First-principles data

Q: What does optB88-vdW give for the (110) surface plane of Zr<sub>5</sub>AgIn<sub>4</sub> intermetallic (P4/mmm, #123) (8.8 Å film) (remark: doubtful: it includes the strain energy of another functional's geometry)?
A: The surface energy γ is 1.5 J/m^2.

Task: estimate the LDA result for the (110) surface plane of ScHfRhZn intermetallic (P4mm, #99) (9.1 Å film).
Answer: surface energy γ 1.9 J/m^2

Q: What does r2SCAN+D3(BJ) give for the (100) surface plane of Cl<sub>5</sub>Cs<sub>2</sub>MoO (I4mm, #107) (3.6 Å film) (remark: doubtful: it includes the strain energy of another functional's geometry)?
A: The surface energy γ is 0.2 J/m^2.

Task: estimate the HSE result for the (001) surface plane of niobium gallium carbide Nb<sub>3</sub>Ga<sub>2</sub>C (P4<sub>1</sub>32, #213) (3.5 Å film) (remark: doubtful: it includes the strain energy of another functional's geometry).
Answer: surface energy γ 2.7 J/m^2

Task: estimate the PET-MAD-S 1.6 (machine-learned potential) result for the (10-10) surface plane of La<sub>3</sub>RhPt<sub>2</sub>Sn<sub>3</sub> intermetallic (P-62m, #189) (19.7 Å film).
Answer: surface energy γ 1.1 J/m^2

Q: What does r2SCAN+SOC give for the (11-20) surface plane of AsLa<sub>2</sub>Pd<sub>2</sub>Si (P-6m2, #187) (6.4 Å film) (remark: doubtful: it includes the strain energy of another functional's geometry)?
A: The surface energy γ is 1.3 J/m^2.

Q: What does PET-MAD-S 1.6 (machine-learned potential) give for the (10-10) surface plane of magnesium nickel phosphide Mg<sub>2</sub>Ni<sub>3</sub>P (P6<sub>3</sub>/mmc, #194) (12.7 Å film)?
A: The surface energy γ is 1.7 J/m^2.

Task: estimate the HISS result for the (010) surface of AuCuF6 (P21/c) (5.5 Å film) (remark: doubtful: it includes the strain energy of another functional's geometry).
Answer: surface energy γ -0.1 J/m^2

Q: What does GGA-PBEsol give for the (10-11) surface plane of Al<sub>2</sub>Ge<sub>2</sub>O<sub>8</sub>Sr (P-3, #147) (11.9 Å film)?
A: The surface energy γ is 1.1 J/m^2.

Task: estimate the r2SCAN+SOC result for the (10-10) surface of HfMo2N3 (P6322) (8.7 Å film) (remark: doubtful: it includes the strain energy of another functional's geometry).
Answer: surface energy γ 2.5 J/m^2

Q: What does optB88-vdW give for the (110) surface of Ca5Ag4Zn (P4/mmm) (10.3 Å film) (remark: doubtful: it includes the strain energy of another functional's geometry)?
A: The surface energy γ is 0.8 J/m^2.

Q: What does HSE give for the (010) surface plane of ScZnSn intermetallic (Pnma, #62) (4.3 Å film) (remark: doubtful: it includes the strain energy of another functional's geometry)?
A: The surface energy γ is 1.0 J/m^2.

Q: What does LDA give for the (010) surface of Ni3AgSn2Sb (Cm) (10.3 Å film) (remark: doubtful: it includes the strain energy of another functional's geometry)?
A: The surface energy γ is 1.2 J/m^2.

Task: estimate the HSE result for the (0001) surface of GaSb (R-3m) (14.2 Å film) (remark: doubtful: it includes the strain energy of another functional's geometry).
Answer: surface energy γ 0.8 J/m^2

Task: estimate the HSEsol result for the (10-11) surface plane of Sr<sub>4</sub>In<sub>2</sub>Ga intermetallic (R-3m, #166) (4.8 Å film) (remark: doubtful: it includes the strain energy of another functional's geometry).
Answer: surface energy γ 0.6 J/m^2

Task: estimate the r²SCAN result for the (100) surface plane of Al<sub>3</sub>As<sub>2</sub>P (I-4m2, #119) (6.0 Å film) (remark: doubtful: it includes the strain energy of another functional's geometry).
Answer: surface energy γ 1.0 J/m^2

Task: estimate the r²SCAN result for the (0001) surface plane of Mg<sub>3</sub>Hf<sub>3</sub>Zr intermetallic (P6<sub>3</sub>/m, #176) (7.4 Å film).
Answer: surface energy γ 1.4 J/m^2

Q: What does AM05 give for the (11-20) surface of TaTi2SiC4 (P3m1) (4.9 Å film) (remark: doubtful: it includes the strain energy of another functional's geometry)?
A: The surface energy γ is 2.1 J/m^2.

Q: What does PBEsol+U give for the (010) surface plane of FeSSe (P2<sub>1</sub>/c, #14) (5.5 Å film) (remark: doubtful: it includes the strain energy of another functional's geometry)?
A: The surface energy γ is 1.1 J/m^2.

Task: estimate the GGA-PBEsol result for the (11-20) surface plane of lead tin oxide PbSnO<sub>3</sub> (R-3, #148) (5.5 Å film).
Answer: surface energy γ 0.7 J/m^2

Task: estimate the PET-OMat-S (machine-learned potential) result for the (001) surface of NbGa (I41/amd) (19.7 Å film).
Answer: surface energy γ 1.9 J/m^2

Task: estimate the SevenNet-0+D3(BJ) (machine-learned potential) result for the (100) surface plane of BaNOY (Pca2<sub>1</sub>, #29) (10.7 Å film).
Answer: surface energy γ 0.9 J/m^2

Task: estimate the rMS-RPBEl result for the (100) surface plane of TaIr<sub>2</sub>Ga intermetallic (I4/mmm, #139) (6.0 Å film) (remark: doubtful: the cell isn't fully relaxed).
Answer: surface energy γ 2.7 J/m^2

Q: What does PET-MAD-S 1.6 (machine-learned potential) give for the (0001) surface plane of hexagonal SnTi<sub>3</sub> (7.0 Å film)?
A: The surface energy γ is 1.7 J/m^2.